Computed values

K7TaAs4 [Pmn21], neutral K vacancy (16-fold site), 24-atom cell by r2SCAN+rVV10 -> net spin magnetic moment per cell 0.993 Bohr magnetons, maximum spin magnetic moment on a single atom 0.177 Bohr magnetons
Sr4IrO6 [R-3c], Cl substituting for O, 4.17% Cl by DFT-r2SCAN -> net spin magnetic moment per cell 3 Bohr magnetons, maximum spin magnetic moment on a single atom 0.528 Bohr magnetons
eulytine (Bi4Si3O12), Re-on-Bi substitution (Re_Bi), 1/8 substitution by DFT-r2SCAN -> net spin magnetic moment per cell 2 Bohr magnetons
Bi3Te2S [P-3m1], Ti substituting for Bi (next to 3 Bi), 1 in 18 by DFT (LDA) (remark: doubtful) -> net spin magnetic moment per cell 0.000 Bohr magnetons, maximum spin magnetic moment on a single atom 0.000 Bohr magnetons